Computed values

At the r²SCAN level, vanadium (V, which isn't a vacancy) on W's site in WO3 in P21/c (remark: this charge state isn't settled) shows a m$_{loc}$(V), q = +2, PAW-sphere projection of -0.04 Bohr magnetons.